Computed values

compound  case  method  remark  result
an N vacancy near the interface of pseudomorphic Al0.5Ga0.5N on GaN(0001)  6.1 Å into the Al0.5Ga0.5N from interface 1, the Ga face, (0001), of GaN against Al0.5Ga0.5N, at a site bonded to 2 Al + 2 Ga  HSE06  one site in one model; a metastable level; this method missed its lab check  ET,vert(+3→+2) − EV(GaN) 1.68 eV; reorganization energy in the final charge state, q = +3 → +2 1.08 eV; mass-weighted structural difference between the equilibrium geometries in charge states +3 and +2 3.7 amu^½ Å
nitrogen vacancy near the Si3N4/GaN(1-100) interface  6.3 Å from interface 2 on the GaN side, site with 4 Ga neighbors  HSE06  one site in one model; this method missed its lab check  ET,vert(+1→0) − EV(GaN) 3.70 eV; reorganization energy in the final charge state, q = +1 → 0 0.68 eV; ET,vert(0→+1) − EV(GaN) 2.21 eV; reorganization energy in the final charge state, q = 0 → +1 0.81 eV; mass-weighted structural difference between the equilibrium geometries in charge states +1 and 0 3.2 amu^½ Å
N vacancy near the interface of a SiO2 layer on the polar faces of GaN  5.9 Å into GaN from interface 2, N-polarity (000-1) face of GaN touching SiO2, 4 bonds to Ga  HSE06  one site in one model; this method missed its lab check  ET,vert(+1→0) − EV(GaN) 3.64 eV; reorganization energy in the final charge state, q = +1 → 0 0.68 eV; ET,vert(0→+1) − EV(GaN) 2.17 eV; reorganization energy in the final charge state, q = 0 → +1 0.79 eV; mass-weighted structural difference between the equilibrium geometries in charge states +1 and 0 3.4 amu^½ Å
nitrogen vacancy near the Al2SiO5/GaN(0001) interface  4.1 Å inside GaN from its Ga-polar (0001) interface with Al2SiO5 (interface 1), bonded to 4 Ga  HSE06  one site in one model; this method missed its lab check  ET,vert(+1→0) − EV(GaN) 3.63 eV; reorganization energy in the final charge state, q = +1 → 0 0.68 eV; ET,vert(0→+1) − EV(GaN) 2.14 eV; reorganization energy in the final charge state, q = 0 → +1 0.81 eV; mass-weighted structural difference between the equilibrium geometries in charge states +1 and 0 3.4 amu^½ Å